lithium aluminum hydride (LiAlH4) (Cmmm) | DFT-HSE06 | theoretical minimum vertical gap between the valence and conduction bands: 4.98 eV
Na2SrZnSb2 (Pmc2_1) | DFT-HSE06 | theoretical minimum vertical gap between the valence and conduction bands: 0.60 eV
BiSbSe2S (P3m1) | DFT-HSE06 | theoretical minimum vertical gap between the valence and conduction bands: 1.03 eV
BaCS3 (R3m) | DFT-HSE06 | theoretical minimum vertical gap between the valence and conduction bands: 1.78 eV